Computed values

orthorhombic Sn2GeSiO8 in No. 35 by HSE03 -> calculated width of the largest electronic gap close to EF 3.102 eV, calculated energy gap between occupied and unoccupied states 3.102 eV
Bi3SbI12 in R3 by PET-OMat-S+D3(BJ) (machine-learned potential) -> ΔHf -0.76 eV per atom
Sn3PbTe4 in Pm-3m by r²SCAN+rVV10 -> θD from the mean sound velocity 217.7 K
Mn3S2Se in Immm, (010) surface, 4.9 Å film by DFT-LDA -> calculated energy band gap 0.00 eV
trigonal TiNb3Al2C2 in No. 156, nitrogen-for-carbon substitution (next to 3 Nb and 3 Ti), 1 in 8 by DFT (PBE) -> lattice parameter a 3.088 angstrom, lattice parameter c 13.93 angstrom, doped-site bond distance d_avg, averaged over the 6 nearest neighbours 2.147 angstrom, ΔV_atom/V_atom -0.457 %
monoclinic In4O3Te3 in No. 8, (010)-oriented surface, 6.3 Å film by DFT-LDA -> electron affinity 5.06 eV
SrCeO3 in P3m1, (11-20) surface, 5.8 Å film by DFT (PBE) -> mean nearest-neighbour distance 2.223 angstrom, separation of the film's two opposite outermost atomic planes 4.368 angstrom, shortest interatomic distance d_min 2.089 angstrom
hcp Cd in No. 194, (10-10)-oriented surface, 12.7 Å film by WC (remark: doubtful: it includes the strain energy of another functional's geometry) -> surface energy σ 0.50 J m⁻² [expt.: Cd (phase not stated): mean surface energy 0.675 J/m² (563 to 573 K)]
Mn2SbPSe6 in R3, sheet, 2 layers by rVV10 -> density of states N(E) averaged over approximately EF ± 0.2 eV 0.377 states/eV per atom, spin polarisation near the Fermi level 90.13 %, largest local spin magnetic moment μ_spin 3.754 μB
monoclinic ordered Ga0.2Al0.8As in No. 8 by PET-OMat-S (machine-learned potential) (remark: without LO-TO splitting) -> ω_max(Γ) 360 cm-1
rhombohedral InAl2GaO6 in No. 146 by PBE+D3(BJ) (remark: doubtful) -> harmonic average of the effective mass of holes over crystal directions 1.633 m0
trigonal Sc2O3 in No. 164 by DFT (PBEsol) -> lattice parameter a 3.355 angstrom, lattice parameter c 5.544 angstrom, volumetric mass density 4.238 g/cm³, mean nearest-neighbour distance 2.092 angstrom, shortest interatomic distance d_min 2.021 angstrom [expt.: Sc2O3 (cubic, Ia-3): density 3860 kg/m³, or 3.86 g/cm³]
orthorhombic ordered Ge1.5Si1.5C in No. 25, boron-for-germanium substitution (site 5 of 6), 8.33% B by DFT (PBEsol) (remark: doubtful: the average over energy may be far from the value at the Fermi level itself, and can even change the other way) -> density of states N(E) averaged over approximately EF ± 0.4 eV 0.138 states/eV per atom
monoclinic Sn4SSe2Te in No. 6, two-dimensional (2D) nanosheet, 2 layers by HSE06@PBE -> electron affinity 3.51 eV
zinc-blende CdS, (110)-oriented surface, 10.4 Å film by PBE0@PBE -> ionization potential 6.98 eV [expt.: CdS (phase not stated): ionisation energy 6.7 eV (single crystal, (110) face, 1x1 surface)]
rhombohedral ordered InSe0.5S0.5 in No. 160 by HSE06@PBE -> calculated energy band gap 0.94 eV